Simulation summary

crystal & space group & case & method & lowest ω_opt(Γ) (< 0 if imaginary) [cm-1] \\
\hline
orthorhombic iron ditelluride & - & -2% axial strain in the [010] direction & PET-OMat-S (machine-learned potential) & 98.71 \\
Sc₂InGaS₆ & No. 146 & - & SevenNet-l3i5 (machine-learned potential) & 62.86 \\
ordered Hg₀.₅Cd₀.₅Se & No. 156 & - & DFT-PBEsol & 26.04 \\
Ba₂ZrSnO₆ & No. 123 & - & revPBE & 83.03 \\